First-principles data

Ti2VPtN (P4/mmm) by SCAN -> density of states within about 0.2 eV of the Fermi energy 0.554 states/eV per atom
FePtNi4 (Cmmm), +4.5% biaxial strain in the (100) plane by DFT-PBEsol -> density of states within about 0.2 eV of the Fermi energy 1.098 states/eV per atom, spin polarization P close to the Fermi level -64.13 %, maximum spin magnetic moment on a single atom 2.916 μ_B, strain-induced change in total energy 32.90 meV/atom, half-trace of the in-plane stress tensor (compression negative) 9.159 GPa
V2MnAl (P42/mmc), on the lattice of V2MoAl by DFT-PBEsol -> density of states within about 0.2 eV of the Fermi energy 0.725 states/eV per atom
tetragonal Au$_{2}$PtMg$_{3}$ (P4/mmm, tetragonal) by OFR2 -> density of states within about 0.2 eV of the Fermi energy 0.314 states/eV per atom
trigonal BiIn$_{5}$Cu$_{2}$Ni$_{2}$ (P3m1, trigonal) by DFT-r2SCAN -> density of states within about 0.2 eV of the Fermi energy 0.361 states/eV per atom
orthorhombic InWO$_{4}$ (Cmmm, orthorhombic), under uniaxial strain of +2% in the [010] direction by DFT-HSE06 (remark: doubtful: the k-mesh, or the interpolation on it, may be too coarse) -> density of states within about 0.2 eV of the Fermi energy 0.055 states/eV per atom
hexagonal VTaGe (P-62m, hexagonal) by DFT-r2SCAN -> density of states within about 0.2 eV of the Fermi energy 0.234 states/eV per atom, spin polarization P close to the Fermi level -26.17 %, maximum spin magnetic moment on a single atom 1.342 μ_B
orthorhombic MoTiAs$_{2}$ (Pmc2$_{1}$, orthorhombic), under uniaxial strain of -2% in the [001] direction by DFT-r2SCAN -> density of states within about 0.2 eV of the Fermi energy 0.389 states/eV per atom, strain-induced change in total energy 3.926 meV/atom, axial stress under uniaxial loading (tensile positive) -3.600 GPa
tetragonal AgNi$_{2}$Mo (P4/mmm, tetragonal), using the MoNi$_{2}$Zn cell parameters by DFT-PBEsol -> density of states within about 0.2 eV of the Fermi energy 0.622 states/eV per atom, mean magnitude of the group velocity on the Fermi surface 4.735 10⁵ m/s
trigonal Al$_{2}$Zn$_{2}$Te$_{5}$ (P-3m1, trigonal) by optB88-vdW -> density of states within about 0.2 eV of the Fermi energy 0.165 states/eV per atom
MgY2 (I4/mmm), +2.25% biaxial strain in the (100) plane, other dimensions held by mTASK -> density of states within about 0.2 eV of the Fermi energy 0.858 states/eV per atom, mean magnitude of the group velocity on the Fermi surface 3.137 10⁵ m/s
tetragonal Pt$_{2}$NbLi (P4/mmm, tetragonal), (001) biaxial strain, ε = +1% by WC -> density of states within about 0.2 eV of the Fermi energy 0.610 states/eV per atom, mean magnitude of the group velocity on the Fermi surface 5.414 10⁵ m/s
trigonal MnSe$_{2}$ (P-3m1, trigonal) by r²SCAN-L -> density of states within about 0.2 eV of the Fermi energy 0.369 states/eV per atom, mean magnitude of the group velocity on the Fermi surface 2.961 10⁵ m/s, spin polarization P close to the Fermi level 25.66 %, maximum spin magnetic moment on a single atom 3.084 μ_B; vs expt.: MnSe2 (pyrite, Pa-3): ordered moment = 5 μB (for Mn)
PuCl3, sheet by PBEsol+SOC (remark: doubtful) -> density of states within about 0.2 eV of the Fermi energy 1.952 states/eV per atom
cubic NiCo$_{3}$ (Pm-3m, cubic), pressure: 8 GPa by mBEEF (remark: doubtful: the cells may be in different spin or electronic states, so their differences needn't come from the stated change) -> density of states within about 0.2 eV of the Fermi energy 0.624 states/eV per atom, mean magnitude of the group velocity on the Fermi surface 4.305 10⁵ m/s, spin polarization P close to the Fermi level -62.54 %, maximum spin magnetic moment on a single atom 1.881 μ_B
LiSmPd2P2 (P-3m1) by DFT-PBEsol -> density of states within about 0.2 eV of the Fermi energy 1.676 states/eV per atom, spin polarization P close to the Fermi level 71.24 %, maximum spin magnetic moment on a single atom 5.312 μ_B
NbMn2Te6 (C2/m), +1.6% biaxial strain in the (010) plane by optB88-vdW -> density of states within about 0.2 eV of the Fermi energy 0.534 states/eV per atom, spin polarization P close to the Fermi level -36.94 %, maximum spin magnetic moment on a single atom 2.647 μ_B
trigonal AlErSi$_{2}$ (P-3m1, trigonal) by DFT-r2SCAN -> density of states within about 0.2 eV of the Fermi energy 0.688 states/eV per atom, spin polarization P close to the Fermi level -67.64 %, maximum spin magnetic moment on a single atom 2.879 μ_B
monoclinic Ni$_{2}$Y$_{2}$CGe$_{2}$ (C2/m, monoclinic), pressure: 4 GPa by DFT-r2SCAN -> density of states within about 0.2 eV of the Fermi energy 0.607 states/eV per atom
trigonal PtTiSe$_{2}$Te$_{2}$ (P3m1, trigonal), under uniaxial strain of -1.5% in the [1-100] direction by rev-vdW-DF2 -> density of states within about 0.2 eV of the Fermi energy 0.415 states/eV per atom, strain-induced change in total energy 1.345 meV/atom, axial stress under uniaxial loading (tensile positive) -1.233 GPa
orthorhombic Sn$_{3}$NiRu$_{2}$ (Cmmm, orthorhombic) by DFT (LDA) -> density of states within about 0.2 eV of the Fermi energy 0.573 states/eV per atom
DyIBr (P21/m), on the lattice of LaIBr by rVV10 -> density of states within about 0.2 eV of the Fermi energy 2.267 states/eV per atom, spin polarization P close to the Fermi level -82.42 %, maximum spin magnetic moment on a single atom 4.256 μ_B
Ba2RuAu (R3m) by DFT-PBEsol -> density of states within about 0.2 eV of the Fermi energy 0.812 states/eV per atom
tetragonal Mo$_{5}$Nb$_{2}$ (I4/mmm, tetragonal), under uniaxial strain of +1.6% in the [110] direction by DFT-PBEsol -> density of states within about 0.2 eV of the Fermi energy 0.537 states/eV per atom, strain-induced change in total energy 3.207 meV/atom, axial stress under uniaxial loading (tensile positive) 3.897 GPa
tetragonal PtFe$_{2}$Ti$_{3}$ (P4/mmm, tetragonal) by DFT (LDA) -> density of states within about 0.2 eV of the Fermi energy 0.638 states/eV per atom
monoclinic AuInAs$_{2}$ (C2/m, monoclinic), (001) biaxial strain, ε = -0.8% by vdW-DF2 -> density of states within about 0.2 eV of the Fermi energy 0.245 states/eV per atom, mean magnitude of the group velocity on the Fermi surface 8.506 10⁵ m/s
cubic Pt$_{3}$Nb (Pm-3m, cubic), under uniaxial strain of +1.5% in the [001] direction by DFT-PBEsol -> density of states within about 0.2 eV of the Fermi energy 1.344 states/eV per atom, mean magnitude of the group velocity on the Fermi surface 2.532 10⁵ m/s, strain-induced change in total energy 2.265 meV/atom, axial stress under uniaxial loading (tensile positive) 3.305 GPa
tetragonal AlRu$_{6}$Ni (P4/mmm, tetragonal), using the NiCu$_{6}$Al cell parameters by DFT (LDA) -> density of states within about 0.2 eV of the Fermi energy 1.094 states/eV per atom
AgSb2PSe2 (I-4m2), on the lattice of AgIn2PSe2 by PBEsol+D3(BJ) -> density of states within about 0.2 eV of the Fermi energy 0.447 states/eV per atom
monoclinic CuZnCa$_{2}$Ba$_{2}$ (Pm, monoclinic), using the Ba$_{2}$Ca$_{2}$ZnCd cell parameters by DFT-HSE06 -> density of states within about 0.2 eV of the Fermi energy 0.807 states/eV per atom
hexagonal CoB (P6$_{3}$/mmc, hexagonal) by WC -> density of states within about 0.2 eV of the Fermi energy 0.195 states/eV per atom, mean magnitude of the group velocity on the Fermi surface 5.339 10⁵ m/s
tetragonal AuEuTeF (P4/nmm, tetragonal) by DFT-r2SCAN -> density of states within about 0.2 eV of the Fermi energy 1.694 states/eV per atom, spin polarization P close to the Fermi level 99.94 %, G$_{H}$ 10.32 GPa, VRH-averaged elastic modulus E 29.26 GPa, elastic stiffness constant C$_{11}$ 91.92 GPa, elastic stiffness constant C$_{12}$ 46.58 GPa